DFT results

r2SCAN+SOC run on monoclinic V5Ru2 (001) surface in C2/m, monoclinic, thickness t = 13.1 Å finished: electron work function = 3.8 eV
hybrid DFT (HSE06) run on trigonal CaRu2O6 in P-31m, trigonal, neutral O monovacancy (V_O), 27-atom supercell, elemental reference states (remark: doubtful: the cells may be in different spin or electronic states, so their differences needn't come from the stated change) finished: formation energy = -2.6 eV
BEEF-vdW run on orthorhombic Ca2NiCuSn4 (010) surface in Amm2, orthorhombic, thickness t = 4.4 Å (remark: doubtful: it includes the strain energy of another functional's geometry) finished: specific surface energy = 0.6 J/m2
optB88-vdW run on Ca3Pt4Si2 in C2/m, (010) surface, 6.4 Å film finished: calculated band-gap energy = 0.0 eV
r2SCAN+rVV10 run on Zn3GaAlN4 in Cc, neutral N vacancy (site 1 of 4), 36-atom cell finished: net spin magnetic moment per cell = 1 Bohr magnetons, largest single-site spin moment (m_max) = 0.043 Bohr magnetons
HSE06@PBE run on monoclinic In3GaSe4 in Pm, monoclinic, freestanding sheet, 2L finished: calculated band-gap energy = 1.7 eV
MACE-MPA-0 (machine-learned potential) run on orthorhombic MnV4PtC2 in Immm, orthorhombic finished: E_f = -0.4 eV per atom
DFT (r2SCAN) run on orthorhombic PbSnTeS in Pmmm, orthorhombic (remark: doubtful: the cell and its end members may not have kept one structure) finished: ΔH_mix relative to PbSnS2 (P4/mmm) and PbSnTe2 (P4/mmm) = 87.58 meV/atom
r2SCAN+rVV10 run on epsilon′-FeH (11-20) surface, thickness t = 6.5 Å finished: electron work function = 3.9 eV
DFT-PBEsol run on tetragonal V2Ru3 in I4/mmm, tetragonal, Zr-for-vanadium substitution (Zr_V), 1 out of 10 finished: electronic density of states near the Fermi level (within about 0.4 eV) = 0.904 states/eV per atom
DFT (r2SCAN) run on monoclinic Mo9Pt2Ag in P2/m, monoclinic, neutral Pt monovacancy (V_Pt), 24-atom supercell, elemental reference states finished: formation energy = 4.0 eV
DFT (r2SCAN) run on alpha-BaCu2S2 (001) surface, thickness t = 10.2 Å finished: average nearest-neighbor distance = 2.423 Å, film thickness (nucleus to nucleus) = 8.154 Å, separation of the closest pair of atoms = 2.209 Å
DFT (r2SCAN) run on tetragonal V5RhPt4 (110) surface in P4/mmm, tetragonal, thickness t = 3.8 Å finished: calculated band-gap energy = 0.0 eV
SCAN+rVV10 run on trigonal Hf4ZrSe6Te4 in P3m1, trigonal finished: electronic density of states near the Fermi level (within about 0.4 eV) = 0.188 states/eV per atom
HSE12s+SOC run on tetragonal Zr2NbIn (110) surface in P4/mmm, tetragonal, thickness t = 9.9 Å (remark: doubtful: it includes the strain energy of another functional's geometry) finished: specific surface energy = 1.8 J/m2
DFT (r2SCAN) run on tetragonal Mg2HgZnSe4 in I-42m, tetragonal finished: directionally averaged hole effective mass (harmonic mean) = 0.356 m₀
DFT-PBEsol run on orthorhombic BaInAs in Pnma, orthorhombic finished: lowest q = 0 optical phonon frequency ν_opt (minus sign if imaginary) = 39.14 cm^-1
DFT-PBEsol run on tetragonal MgWPd6 in P4/mmm, tetragonal, neutral Mg-on-Pd antisite (Mg_Pd) (next to 2 Mg, 8 Pd and 2 W), periodic cell with 32 atoms finished: electronic density of states near the Fermi level (within about 0.4 eV) = 0.544 states/eV per atom
DFT (r2SCAN) run on TiIr2Ga in P4/mmm finished: electronic density of states near the Fermi level (within about 0.4 eV) = 0.456 states/eV per atom
DFT-PBEsol run on monoclinic In3Ga3PAs5 in Pm, monoclinic, neutral Ga monovacancy (V_Ga) (site 1 of 3), 24-atom supercell, elemental reference states (remark: doubtful) finished: formation energy = 3.2 eV
hybrid DFT (HSE06) run on rhombohedral Ba2PdAu6Si in R-3m, rhombohedral, neutral interstitial Ba (Ba_i), periodic cell with 30 atoms finished: electronic density of states near the Fermi level (within about 0.4 eV) = 0.344 states/eV per atom
DD-r2SCANH run on orthorhombic SnGa2O4 in Ama2, orthorhombic finished: calculated maximum gap around the Fermi energy = 5.195 eV, calculated occupied-unoccupied gap = 5.195 eV
DFT (LDA) run on cubic VIr3 (311) surface in Pm-3m, cubic, thickness t = 5.7 Å finished: electron work function = 4.7 eV
PBEsol+SOC run on tetragonal Pu2Pd2In in P4/mbm, tetragonal (remark: not the ground state) finished: electronic density of states near the Fermi level (within about 0.2 eV) = 2.601 states/eV per atom, largest single-site spin moment (m_max) = 4.688 Bohr magnetons, maximum absolute site-resolved orbital moment m_orb = 2.794 Bohr magnetons
MGGAC run on orthorhombic Cd2HgS2Te (100) surface in Imm2, orthorhombic, thickness t = 12.9 Å finished: ionization potential (IP) = 6.1 eV
DFT (r2SCAN) run on orthorhombic Fe3CoPt2Ni2 in Pmmm, orthorhombic, neutral Ni monovacancy (V_Ni) (next to 4 Co, 4 Fe and 4 Pt), periodic cell with 32 atoms finished: electronic density of states near the Fermi level (within about 0.4 eV) = 0.600 states/eV per atom, degree of spin polarisation around E_F = -57.80 %, net spin magnetic moment per cell = 52.78 Bohr magnetons, largest single-site spin moment (m_max) = 3.244 Bohr magnetons
DFT (LDA) run on orthorhombic ZnSiPAs in I2_12_12_1, orthorhombic, Ge-for-As substitution (Ge_As), 1 out of 8 (remark: doubtful) finished: net spin magnetic moment per cell = 0.159 Bohr magnetons, largest single-site spin moment (m_max) = 0.065 Bohr magnetons
AM05 run on triclinic K2SnSe3 in P-1, triclinic, neutral interstitial Sn (Sn_i), 36-atom supercell, elemental reference states (remark: doubtful: it includes the strain energy of another functional's geometry) finished: formation energy = 0.7 eV
DFT-PBEsol run on ZrGa2-type TiAl2, Li-for-Al substitution (Li_Al) (site 1 of 3), 1 out of 24 finished: electronic density of states near the Fermi level (within about 0.4 eV) = 0.522 states/eV per atom
DFT (r2SCAN) run on orthorhombic ScAg2ZnF7 in Imm2, orthorhombic, In-for-Zn substitution (In_Zn), 1 out of 4 (remark: doubtful: a missing or small moment may come from starting with too little spin, or none) finished: substitutional energy = 0.4 eV
r2SCAN+SOC run on PdPb2, thin film exposing the (100) face, roughly 14 Å in thickness, outermost Pb sites occupied by In finished: electron work function = 4.1 eV
DFT (LDA) run on rhombohedral MgCN2 in R-3m, rhombohedral, As-for-N substitution (As_N), 1 out of 32 (remark: doubtful: it includes the strain energy of another functional's geometry) finished: substitutional energy = 5.0 eV